{"compound": "a-SiO₂ with 4.1 OH/nm²", "system": "reaction O-H* + (O)2AlCl* → (O)3Al* + HCl (later ligand exchange; following O-H* + AlCl3 → O-AlCl2* + HCl and then O-H* + O-AlCl2* → (O)2AlCl* + HCl; the grafted Al is bonded to two O and one OH of the surface), 1.45 nm² cell", "method": "r2SCAN+rVV10", "remark": "one patch of a glass that a learned potential made", "transition-state interatomic distance of the H–Cl bond made in the reaction [Å]": 1.32, "d(O–H) at the TS (bond cleaved) [Å]": 1.85, "d(Al–Cl) at the TS (bond cleaved) [Å]": 2.46, "lower bound on the imaginary vibrational wavenumber of the transition state [cm⁻¹]": 74}